Computed values

ClHSc [R-3m]; HSE06+D3(BJ); density of states N(E) averaged over approximately EF ± 0.4 eV: 0.189 states/eV per atom
AsHf8Sb3 [Amm2]; r2SCAN; average distance between Sb and its 9 nearest neighbours: 2.941 Å
Mg3Y3Pd2Au, (10-10) film, about 13 Å thick (on the ordered crystal's own axes), with Sc for the outermost Y; HSE06; calculated bandgap: 0.00 eV
Ba2Bi3O2Sr4 [I4/mmm]; WC (remark: doubtful: it includes the strain energy of another functional's geometry); formation energy from the elements: -1.60 eV/atom
CaMg5P4 [P-3m1]; LDA; reciprocal of the direction-averaged inverse hole effective mass: 0.308 m_e
Cd4Hg2S5Te [C222], neutral point defect S_Hg, 24-atom supercell, elemental reference states; mBEEF (remark: doubtful: it includes the strain energy of another functional's geometry); E_f: 2.22 eV
Ca3Ga2Pt4 [C2/m]; PBEsol (remark: without LO-TO splitting); maximum zone-center phonon frequency (no LO-TO splitting): 246 cm⁻¹
Bi2IO4Pr [P4/mmm], neutral point defect Bi_I, 32-atom supercell; HSE06; total spin magnetic moment of the cell: 6.001 μ_B; maximum atom-resolved spin moment: 1.661 μ_B